[perturbation theory (r2SCAN)] In2Te2S (Cc), temperature: 600, bands: hse06, carriers: electrons, doping: 19: electronic permittivity, as AMSET was given it = 7.5
[r²SCAN] Zr4Ga5(110) (I4/mmm): work function = 4.23 eV